We ran r²SCAN on AuAg [P4/nmm] and found that its basal-plane ρλ is 8.389 10⁻¹⁶ Ω m² and its product of resistivity and electron mean free path along the c direction is 10.17 10⁻¹⁶ Ω m².

We ran GGA-PBEsol on Sr2AgZn [P4/mmm] and found that its basal-plane ρλ is 11.88 10⁻¹⁶ Ω m², its product of resistivity and electron mean free path along the c direction is 12.65 10⁻¹⁶ Ω m², its Voigt-Reuss-Hill Poisson ratio ν_VRH is 0.262, its vL (polycrystal) is 3.230 km/s, its polycrystalline transverse sound velocity is 1.834 km/s and its Debye temperature ΘD from the average sound velocity is 199.3 K.

We ran GGA-PBEsol on InZn [I4_1/amd] (at the lattice parameters of InSn) and found that its basal-plane ρλ is 7.765 10⁻¹⁶ Ω m² and its product of resistivity and electron mean free path along the c direction is 9.525 10⁻¹⁶ Ω m².

We ran r²SCAN on TaCuNi [P63/mmc] (on the lattice of TaIrNi) and found that its basal-plane ρλ is 13.20 10⁻¹⁶ Ω m² and its product of resistivity and electron mean free path along the c direction is 6.340 10⁻¹⁶ Ω m².

We ran GGA-PBEsol on Ta4AlSi [I422] and found that its basal-plane ρλ is 17.70 10⁻¹⁶ Ω m², its product of resistivity and electron mean free path along the c direction is 8.511 10⁻¹⁶ Ω m², its Voigt-Reuss-Hill Poisson ratio ν_VRH is 0.257, its vL (polycrystal) is 5.283 km/s, its polycrystalline transverse sound velocity is 3.021 km/s and its Debye temperature ΘD from the average sound velocity is 394.2 K.

When rock-salt HfN [Fm-3m] (+2% biaxial strain in the (111) plane) is calculated with r²SCAN+D3(BJ)-ATM+SOC, the basal-plane ρλ is 6.972 10⁻¹⁶ Ω m², the product of resistivity and electron mean free path along the c direction is 7.002 10⁻¹⁶ Ω m², the E_strained − E_unstrained is 13.72 meV per atom and the mean biaxial stress (tension positive) is 9.481 GPa.

We ran GGA-PBEsol on SrAg2GaGe [I4mm] and found that its basal-plane ρλ is 16.62 10⁻¹⁶ Ω m², its product of resistivity and electron mean free path along the c direction is 10.23 10⁻¹⁶ Ω m², its Voigt-Reuss-Hill Poisson ratio ν_VRH is 0.319, its vL (polycrystal) is 3.894 km/s, its polycrystalline transverse sound velocity is 2.007 km/s and its Debye temperature ΘD from the average sound velocity is 242.6 K.

When HfVAl2 [P4/mmm] is calculated with GAM, the basal-plane ρλ is 10.96 10⁻¹⁶ Ω m² and the product of resistivity and electron mean free path along the c direction is 10.89 10⁻¹⁶ Ω m².

When Au ([111] axis strained uniaxially by +1.5%) is calculated with MS0, the basal-plane ρλ is 8.196 10⁻¹⁶ Ω m², the product of resistivity and electron mean free path along the c direction is 8.438 10⁻¹⁶ Ω m² and the uniaxial stress (tension positive) is 1.243 GPa.

When Zr2VC3 [P-3m1] is calculated with GGA-PBEsol, the basal-plane ρλ is 15.84 10⁻¹⁶ Ω m², the product of resistivity and electron mean free path along the c direction is 10.85 10⁻¹⁶ Ω m², the Voigt-Reuss-Hill Poisson ratio ν_VRH is 0.218, the vL (polycrystal) is 8.687 km/s, the polycrystalline transverse sound velocity is 5.217 km/s and the Debye temperature ΘD from the average sound velocity is 764.8 K.

When LaTiN2 [P4/mmm] (at the lattice parameters of LaMoN2) is calculated with GGA-PBEsol, the basal-plane ρλ is 25.49 10⁻¹⁶ Ω m² and the product of resistivity and electron mean free path along the c direction is 12.34 10⁻¹⁶ Ω m².

When CaPtCu4 [P-6m2] is calculated with GGA-PBEsol, the basal-plane ρλ is 15.75 10⁻¹⁶ Ω m², the product of resistivity and electron mean free path along the c direction is 13.07 10⁻¹⁶ Ω m², the Voigt-Reuss-Hill Poisson ratio ν_VRH is 0.312, the vL (polycrystal) is 4.660 km/s, the polycrystalline transverse sound velocity is 2.437 km/s and the Debye temperature ΘD from the average sound velocity is 328.4 K.